r2SCAN+D3(BJ)-ATM run on orthorhombic Mg14YSn (No. 38), Ag_Mg defect (site 4 of 7), 1/42 substitution finished: D(E) averaged from about 0.4 eV below to about 0.4 eV above EF = 0.426 states/eV per atom